We ran a mean-field microkinetic model on optB88-vdW//rev-vdW-DF2 (worse than guessing on published processes) on Ru thermal ALD on Ru(0001) with RuCl4 as the precursor and Zn(C2H5)2 as the co-reactant (doses: 10 Pa for 2 s then 100 Pa for 10 s, with 5 s purges) (remark: this model missed its lab check; self-limited growth, with solid C favoured; the outcome rests on a by-product's vapour pressure, which is very unsure) and found that its net Ru growth per cycle at 100 °C is 1.4 atoms/nm².